Calculated properties

Within PET-MAD-S 1.6 (machine-learned potential), In4TeS [Amm2] is found to have a highest zone-center phonon frequency of the computed cell of 135.2 cm-1.
TiAuGeSi [P4/nmm] was studied in PET-MAD-S 1.6 (machine-learned potential), where its highest zone-center phonon frequency of the computed cell equals 284.8 cm-1.
Within SevenNet-0 (machine-learned potential), MoNi [Pmma] is found to have a highest zone-center phonon frequency of the computed cell of 214.9 cm-1.
SrCaCo$_4$Ga$_4$ [F222] (m/n superlattice, m = 1, n = 1) was studied in MACE-MPA-0 (machine-learned potential), where its highest zone-center phonon frequency of the computed cell equals 261.9 cm-1.
BaSrCd$_2$Sb$_4$ [P4mm] (m/n superlattice, m = 1, n = 1) was studied in PBEsol, where its highest zone-center phonon frequency of the computed cell equals 156.0 cm-1.
LaPrCu$_2$O$_6$ [R32] (m/n superlattice, m = 1, n = 1) was studied in SevenNet-l3i5 (machine-learned potential), where its highest zone-center phonon frequency of the computed cell equals 512.9 cm-1.
Within PET-OMat-S (machine-learned potential), Cs$_2$MnCdBr$_6$ [P$\bar{3}$m1] (m/n superlattice, m = 1, n = 1) is found to have a highest zone-center phonon frequency of the computed cell of 183.1 cm-1.
LiNaNb$_2$Se$_6$ [Amm2] was studied in PET-OMat-S (machine-learned potential), where its highest zone-center phonon frequency of the computed cell equals 335.1 cm-1.
Within PET-MAD-S 1.6 (machine-learned potential), AgAuGa$_2$S$_4$ [I$\bar{4}$] (m/n superlattice, m = 1, n = 1) is found to have a highest zone-center phonon frequency of the computed cell of 349.2 cm-1.
Rb$_2$MnBr$_2$Cl$_2$ [I4/mmm] (m/n superlattice, m = 1, n = 1) was studied in PBEsol (remark: not the ground state), where its highest zone-center phonon frequency of the computed cell equals 214.4 cm-1, its polycrystalline Poisson's ratio ν (Hill average) equals 0.311, its longitudinal acoustic velocity (polycrystalline average) equals 3.045 km s⁻¹, its speed of sound (shear waves, polycrystal) equals 1.593 km s⁻¹ and its Debye temperature from elastic wave velocities equals 170.6 K.
Within PBEsol, ScAgCuGa [F$\bar{4}$3m] is found to have a highest zone-center phonon frequency of the computed cell of 237.1 cm-1 and a polycrystalline Poisson's ratio ν (Hill average) of 0.392.
CdHgSeS [R3m] (m/n superlattice, m = 1, n = 1) was studied in PET-OMAD-S (machine-learned potential), where its highest zone-center phonon frequency of the computed cell equals 205.8 cm-1.
Within PET-MAD-S 1.6 (machine-learned potential), SrLaAu$_4$Sn$_4$ [P4mm] (m/n superlattice, m = 1, n = 1) is found to have a highest zone-center phonon frequency of the computed cell of 189.4 cm-1.
Within PET-OMAD-S (machine-learned potential), Rb$_2$AgAuC$_4$ [Pmmm] (m/n superlattice, m = 1, n = 1) is found to have a highest zone-center phonon frequency of the computed cell of 2001 cm-1.